Computed values

## In₈SbP₇ (P3m1)
r2SCAN+rVV10 results
magnetic moment per atom: 0.00 Bohr magnetons per atom

## WFeSrBaO₆ (C2)
r2SCAN+U results
theoretical E_g^dir: 1.60 eV